First-principles data

1. Cu3Au-type PdCu₃, started as Pm-3m: PET-MAD-S 1.6 (machine-learned potential) energy relative to the P4/mmm (form 1) structure -2.08 meV/atom
2. BaCaZr₂O₆ in P4/mmm, no. 123, started as P4/mmm (form 2): rigid-ion Morse (force field) energy relative to the P4/mmm (form 1) structure -1.36 meV/atom